Computed values

| Compound | Symmetry | Case | Method | Result |
|---|---|---|---|---|
| triclinic YAsS4 | P-1, #2 | absolute temperature 300 K | r²SCAN+rVV10 | cubic forces at classical thermal displacements percent of harmonic 18; four phonon percent of heat carrying phonons scattering 7; tunnelling percent of conductivity 4 |
| CoGeOS | P21/m | - | HSE | electronic permittivity 6.83; refractive index 2.61; birefringence 0.934; reflectance below the gap 0.199; electronic polarisability 10.8 Å³ per formula unit |